Calculated properties

compound	symmetry	case	method	mean density of states in a window of roughly ±0.4 eV centred on EF [states/eV per atom]
Sc₂Cu₄Ga₃Al	P4̄m2, tetragonal	germanium at the aluminum position, 1 of 4 replaced	HISS	0.363
NbVMo₂B₄	Amm2, orthorhombic	carbon at the boron position (site 1 of 3), 1 of 12 replaced	DFT-HSE06	0.342